Simulation summary

Crystal & Symmetry & Case & Functional & Remark & γ_surf [J m-2] \\
\hline
orthorhombic Y3GaSe2 & Immm & (0 1 0) surface plane, film 14.4 angstroms in thickness & DFT-PBEsol & - & 0.76 \\
hexagonal Hf2Zr7 & P-62m & (10-10) surface plane, film 7.5 angstroms in thickness & PET-OMat-S (machine-learned potential) & - & 1.75 \\
cubic PbSe2 & Pa-3 & (1 1 0) surface plane, film 7.6 angstroms in thickness & TM & doubtful: it includes the strain energy of another functional's geometry & 0.35 \\
tetragonal Ni3CuAl2 & P4/mmm & (1 1 0) surface plane, film 8.2 angstroms in thickness & r2SCAN+rVV10 & - & 2.03 \\
tetragonal RhNi & I41/amd & (1 0 0) surface plane, film 3.6 angstroms in thickness & DFT (LDA) & doubtful: it includes the strain energy of another functional's geometry & 2.88 \\
monoclinic TiNb4 & C2/m & (1 0 0) surface plane, film 20.2 angstroms in thickness & DFT-r2SCAN & - & 2.52 \\
tetragonal Ba5Ca & P4/mmm & (1 0 1) surface plane, film 13.7 angstroms in thickness & DFT-r2SCAN & - & 0.39 \\
orthorhombic TlNiO3 & Pnma & (1 0 0) surface plane, film 10.6 angstroms in thickness & DFT-r2SCAN & - & 1.17 \\
Cs2Tl3Cl5 & C2/m & (100) surface, 20.0 Å film & r2SCAN+SOC & doubtful: it includes the strain energy of another functional's geometry & 0.21 \\
SrB2C2 & I4/mcm & (100) surface, 10.8 Å film & DFT-r2SCAN & - & 1.90 \\
Mg2Cu & Fddd & (010) surface, 4.5 Å film & BEEF-vdW & doubtful: it includes the strain energy of another functional's geometry & 0.97 \\
hexagonal HfNiGa & P-62m & (10-10) surface plane, film 11.8 angstroms in thickness & DFT-HSE06 & doubtful: it includes the strain energy of another functional's geometry & 2.37 \\
V5MoFe4 & P4/mmm & (110) surface, 6.2 Å film & MACE-MPA-0 (machine-learned potential) & - & 2.40 \\
PtCu3 & P63/mmc & (0001) surface, 4.2 Å film & BLYP & doubtful: it includes the strain energy of another functional's geometry & 1.09 \\
rhombohedral Ru2PtNiAl4 & R-3m & (11-20) surface plane, film 4.2 angstroms in thickness & DFT-PBEsol & - & 2.20 \\
monoclinic Ca2CrNbO6 & P21/c & (0 1 0) surface plane, film 5.5 angstroms in thickness & DFT-PBEsol & not the ground state & 1.28 \\
hexagonal Al2PAs & P-6m2 & (11-20) surface plane, film 10.9 angstroms in thickness & PET-OMAD-S (machine-learned potential) & - & 0.83 \\
hexagonal Ti4GaC2S & P-6m2 & (11-20) surface plane, film 4.7 angstroms in thickness & DFT (LDA) & doubtful: it includes the strain energy of another functional's geometry & 2.75 \\
monoclinic Ba4SrAu & P21/m & (0 1 0) surface plane, film 4.2 angstroms in thickness & r2SCAN+D3(BJ)-ATM & - & 0.41 \\
rhombohedral Ag2GaAl4 & R-3m & (11-20) surface plane, film 6.0 angstroms in thickness & DFT (LDA) & doubtful: it includes the strain energy of another functional's geometry & 1.01 \\
tetragonal MgZrSb & P4/nmm & (0 0 1) surface plane, film 14.7 angstroms in thickness & r2SCAN+rVV10 & - & 0.77 \\
hexagonal Ti4Ir3 & P63/m & (0001) surface plane, film 11.0 angstroms in thickness & PET-OMAD-S (machine-learned potential) & - & 2.26 \\
tetragonal GeSc2Te4 & I-4m2 & (1 0 0) surface plane, film 5.8 angstroms in thickness & DFT-r2SCAN & - & 0.20 \\
monoclinic LuTaO4 & C2/m & (1 1 0) surface plane, film 11.3 angstroms in thickness & DFT-r2SCAN & - & 0.79 \\